Calculations on Ga1 In2 Lu1 O6 (R3) with MACE-MPA-0 (machine-learned potential) yield an enthalpy of formation of -2.28 eV per atom.

Calculations on BaSnO2S (P4/mmm) (at 5 GPa) with DFT-r2SCAN yield a total density of states (TDOS) at EF of 0.037 states/eV per atom.

Calculations on Al1 In1 O3 (R3c) with DFT-HSE06 yield a calculated min. direct gap of 3.856 eV.

With DFT-PBE, we obtain for ScGaN2 (P3m1) a modulus of rigidity (Hill average) of 58.50 GPa, a polycrystalline Young's modulus (Hill) of 154.8 GPa, a C11 of 242.9 GPa, a C12 of 106.5 GPa and a C13 of 105.6 GPa.

Calculations on Pb1 S1 Se1 Sn1 (R3m) with DFT-PBE (remark: doubtful: the gap is so narrow that the bands may be crossed or inverted) yield a calculated electronic band gap of 0.09 eV.

Calculations on C1 Cr1 Ta1 W1 (P-3m1) (P-3m1 chemical order, 17% hetero-pairs) with DFT-PBE yield an electronic DOS in a window of about ±0.4 eV centered on the Fermi energy of 0.844 states/eV per atom and an E − E(P-3m1 order, 0% unlike pairs) of -5.447 meV/atom.

With PET-OMat-S (machine-learned potential), we obtain for C3 Ge1 Nb4 (P-43m) (remark: without LO-TO splitting) a highest-frequency Γ mode without LO–TO splitting of 601 cm^-1.

With DFT-PBEsol, we obtain for Ba1 O6 Sr1 Zr2 (P4/mmm) a mean atomic volume of 14.4 Å3/atom.